{"compound": "ZnNiSc(210) surface", "space_group": "Pnma", "system": "spin polarisation off", "method": "r2SCAN+rVV10", "specific surface energy [J/m²]": 1.64}
{"compound": "ZB indium monoarsenide", "method": "r2SCAN meta-GGA", "clamped-ion permittivity ε_∞ computed with the r2SCAN functional": 13.79, "experimental value": "electronic permittivity = 12.25 (cubic)"}
{"compound": "Sn3K4Se8", "space_group": "Ccce", "method": "r2SCAN meta-GGA", "average volume per atom [Å3/atom]": 32.1}
{"compound": "Hf2CuGa3", "space_group": "Cm", "system": "(11-2) surface", "method": "r2SCAN meta-GGA", "specific surface energy [J/m²]": 1.68}
{"compound": "CsReP2O8", "space_group": "P-3", "method": "r2SCAN meta-GGA", "remark": "the magnetic order is undecided", "largest atom-resolved magnetic moment [Bohr magnetons]": 0.93, "μ_0M_s [T]": 0.00, "energy of the lowest non-ferromagnetic order relative to the ferromagnetic state [meV per magnetic atom]": -1}
{"compound": "La2NH", "space_group": "R-3m", "method": "r2SCAN meta-GGA", "magnetic moment [Bohr magnetons per atom]": 0.00}
{"compound": "V15Nb16SbO80", "space_group": "Cm", "method": "r2SCAN meta-GGA", "density [g/cm^3]": 3.27, "energy above the convex hull of competing phases [meV per atom]": 12, "cohesive energy E_c [eV/atom]": 6.27}
{"compound": "strontium scandate", "space_group": "Cmcm", "method": "HSE06 hybrid DFT", "calculated bandgap [eV]": 4.46}
{"compound": "C11b Pd2Hf", "method": "r2SCAN, from the elastic constants", "polycrystalline P-wave velocity V_P [km/s]": 4.24, "shear-wave speed in the polycrystal [km/s]": 1.85, "Θ_D (elastic) [K]": 239}
{"compound": "CrGe15Te8Se8", "space_group": "P1", "method": "r2SCAN meta-GGA", "average volume per atom [Å3/atom]": 25.6}
{"compound": "MgZrN2", "space_group": "P3m1", "system": "neutral N vacancy, N-rich", "method": "r2SCAN meta-GGA", "ΔE_f [eV]": 4.11}
{"compound": "W4Sn3MnCu24S32", "space_group": "I-42m", "method": "r2SCAN meta-GGA", "density [g/cm^3]": 5.16, "energy above the convex hull of competing phases [meV per atom]": 50, "cohesive energy E_c [eV/atom]": 4.08}
{"compound": "SmTlTe2", "space_group": "R-3m", "method": "r2SCAN+rVV10", "B_0 [GPa]": 35}
{"compound": "Sr2CaTi3O9", "space_group": "P4/mmm", "system": "(110) surface, atoms: as cut, against: water", "method": "HSE06, as a correction to r2SCAN+rVV10", "ionisation potential at the HSE06 level [eV]": 8.92, "EA (HSE06) [eV]": 5.55}
{"compound": "Ca2Zn7", "space_group": "R-3m", "system": "(0001) surface", "method": "r2SCAN meta-GGA", "specific surface energy [J/m²]": 0.94}
{"compound": "GaCo5Sc2B2", "space_group": "P4/mbm", "method": "DFT (PBEsol)", "ΔE_f [eV/atom]": -0.61}
{"compound": "MgZnS2", "space_group": "Pna21", "method": "DD-r2SCANH with spin-orbit coupling", "offset of the lowest direct gap above the band gap computed with DD-r²SCANH [eV]": 0.00}
{"compound": "BaMgO2", "space_group": "P3121", "system": "(10-12) surface", "method": "r2SCAN meta-GGA", "specific surface energy [J/m²]": 1.00}
{"compound": "NaKTeO3", "space_group": "P-3", "method": "r2SCAN meta-GGA", "ΔE_f [eV/atom]": -1.59}
{"compound": "hcp elemental magnesium", "method": "r2SCAN meta-GGA", "average formation energy E_f for a vacancy set [eV]": 0.96}
{"compound": "dolomite-type SrSn(BO3)2", "space_group": "R-3", "system": "(10-14) surface", "method": "band alignment in G0W0 (on r2SCAN's bands)", "remark": "about 0.9 eV more on a face of like energy", "E_vac − E_VBM (G0W0, lowest-energy surface) [eV]": 8.77, "G0W0 electron affinity [eV]": 1.78}
{"compound": "In10Zr40N20S", "space_group": "Cm", "system": "spin polarisation off", "method": "r2SCAN meta-GGA", "density [g/cm^3]": 7.20, "cohesive energy E_c [eV/atom]": 6.13, "N(E_F) [per eV per atom]": 0.37}
{"compound": "β-barium fluorozirconate", "system": "face: (0 2 1)", "method": "r2SCAN meta-GGA", "surface energy of the most stable (021) termination [J/m²]": 0.55}
{"compound": "BeHg4Se5(100) surface", "space_group": "I-4", "method": "HSE06, as a correction to r2SCAN+rVV10", "ionisation potential at the HSE06 level [eV]": 5.58, "HSE06 electron affinity of the most stable surface [eV]": 4.96}